Calculated properties

DFT (r2SCAN) gives La2Am (No. 166) a Fermi-level density of states of 0.95 per eV per atom.

DFT (r2SCAN) predicts that YPtSn3 (No. 107) has a Fermi-level density of states of 0.25 per eV per atom.